cubic InAs in No. 216, B on the In site (BIn), charge state q = 0 by DFT-PBEsol (remark: the host's gap nearly or wholly closes in this functional) → B–As bond-stretching force constant (4 nearest As neighbours) 3.7 eV/Å²